Simulation summary

lithium copper palladium fluoride (LiCuPdF6) (space group P4_2nm); r²SCAN; distance between the nearest copper and fluorine atoms: 1.95 angstrom; distance between the nearest lithium and fluorine atoms: 2.03 angstrom; distance between the nearest palladium and fluorine atoms: 2.04 angstrom
SrAuZnSn2 (space group I-4m2); r²SCAN; interband ε2 averaged over 800–2500 nm: 19
GaSnO4B (space group Pnma); r²SCAN; effective mass of electrons: 0.84 m_0
Fe2PaF11 (space group Ibam); r²SCAN+U; cell volume per atom: 13.3 Å³ per atom